{"formula": "rhombohedral Zn2Ti3O8", "sg": "R-3m", "case": "(0001)-oriented surface, t_film = 14.1 Å", "xc": "RPBE", "remark": "doubtful: it includes the strain energy of another functional's geometry", "surface formation energy [J/m2]": 0.22}
{"formula": "AuAg", "sg": "P-6m2", "case": "(11-20) surface, 5.7 Å film", "xc": "EAM (force field)", "surface formation energy [J/m2]": 1.11}
{"formula": "tetragonal tungsten trioxide", "sg": "P4/ncc", "case": "(100)-oriented surface, t_film = 13.2 Å", "xc": "GGA-PBE", "remark": "doubtful: it includes the strain energy of another functional's geometry", "surface formation energy [J/m2]": 0.79}
{"formula": "hexagonal LaAgCu", "sg": "P-6m2", "case": "(11-20)-oriented surface, t_film = 9.2 Å", "xc": "MACE-MPA-0 (machine-learned potential)", "surface formation energy [J/m2]": 0.85}
{"formula": "trigonal magnesium phosphide", "sg": "P-3m1", "case": "(11-20)-oriented surface, t_film = 8.3 Å", "xc": "GGA-PBE", "remark": "doubtful: it includes the strain energy of another functional's geometry", "surface formation energy [J/m2]": 0.84}
{"formula": "tetragonal KLaTi2O6", "sg": "I-42m", "case": "(100)-oriented surface, t_film = 5.5 Å", "xc": "LDA", "surface formation energy [J/m2]": 1.11}
{"formula": "rutile SnO2", "sg": "P42/mnm", "case": "(001) surface, 4.8 Å film", "xc": "vdW-DF-cx", "surface formation energy [J/m2]": 2.19}
{"formula": "tetragonal Al5As4Sb", "sg": "I-4m2", "case": "(100)-oriented surface, t_film = 4.1 Å", "xc": "GGA-PBEsol", "surface formation energy [J/m2]": 0.63}
{"formula": "tetragonal LaPd2Sb2", "sg": "P4/nmm", "case": "(100)-oriented surface, t_film = 9.3 Å", "xc": "AM05", "remark": "doubtful: it includes the strain energy of another functional's geometry", "surface formation energy [J/m2]": 0.89}
{"formula": "zinc-blende tantalum carbide", "case": "(110)-oriented surface, t_film = 5.1 Å", "xc": "PET-OMat-S (machine-learned potential)", "surface formation energy [J/m2]": 1.95, "experiment": "TaC (phase not stated): mean surface energy = 1.29 J/m² (1373 K)"}
{"formula": "Ru2GeSi", "sg": "P21", "case": "(001) surface, 9.7 Å film", "xc": "GGA-PBEsol", "remark": "doubtful: it includes the strain energy of another functional's geometry", "surface formation energy [J/m2]": 2.42}
{"formula": "orthorhombic ZrTiC2", "sg": "Pmmn", "case": "(010)-oriented surface, t_film = 4.5 Å", "xc": "r²SCAN", "remark": "doubtful: it includes the strain energy of another functional's geometry", "surface formation energy [J/m2]": 1.68}